Calculated properties

Formula; System; Theory; Remark; Segregation energy from the same sort of site in bulk CoSi2 (negative if bound) (most stable site) [eV]
interstitial F at the Σ11 (113)[1-10] symmetric tilt grain boundary in fluorite CoSi2; 1.07 solute atoms per nm²; r2SCAN; not checked against measurements; -2.79